[MEAM (force field)] CoPt₂ (I4/mmm), +1% biaxial strain parallel to (001): energy relative to the unstrained cell = 2.403 meV/atom, mean in-plane stress, positive in tension = 2.678 GPa